Compound	Symmetry	Case	Method	Calculated bandgap [eV]
Co<sub>2</sub>GaHf<sub>2</sub>InIr<sub>2</sub>	P-4m2	+2% biaxial strain parallel to (001)	r²SCAN	0.00
C<sub>2</sub>PbSnTi<sub>4</sub>	P2/m	-	PBEsol+DMFT	0.00